DFT results

YSc2Ir9 (space group R-3m) was studied in r2SCAN meta-GGA, where its formation energy equals -0.6 eV/atom.

C6H8ClCuN2 (space group C2/c) was studied in r2SCAN+rVV10, where its formation energy equals -0.1 eV/atom.

Within r2SCAN meta-GGA, YCo$_{3}$GeB (space group P6/mmm, hexagonal) is found to have a formation energy of -0.4 eV/atom.

Within r2SCAN meta-GGA, Au$_{5}$Sn$_{2}$Ge$_{2}$ (space group C2/m, monoclinic) is found to have a formation energy of 0.0 eV/atom.

Within r2SCAN meta-GGA, Hf$_{3}$Mn$_{2}$Ga$_{4}$ (space group C2/m, monoclinic) is found to have a formation energy of -0.4 eV/atom.

K2CrPuS4 (space group P2/m) was studied in r2SCAN meta-GGA, where its formation energy equals -1.6 eV/atom.

KCoP$_{3}$O$_{9}$ (space group P$\bar{6}$c2, hexagonal) was studied in r2SCAN+U, where its formation energy equals -2.3 eV/atom.

Within r2SCAN meta-GGA, PtCu$_{2}$Sn$_{8}$ (space group C2/m, monoclinic) is found to have a formation energy of 0.0 eV/atom.

Within r2SCAN meta-GGA, Sr$_{3}$Ag$_{4}$Au$_{4}$ (space group Immm, orthorhombic) is found to have a formation energy of -0.5 eV/atom.

Within r2SCAN+rVV10, Tl$_{3}$OsBr$_{2}$Cl$_{6}$ (space group C2/m, monoclinic) is found to have a formation energy of -0.8 eV/atom.

MgHfIr$_{4}$Zn$_{2}$ (space group P4/mmm, tetragonal) was studied in r2SCAN meta-GGA, where its formation energy equals -0.6 eV/atom.

Within r2SCAN meta-GGA, NaRaPO$_{4}$ (space group P3m1, trigonal) is found to have a formation energy of -2.8 eV/atom.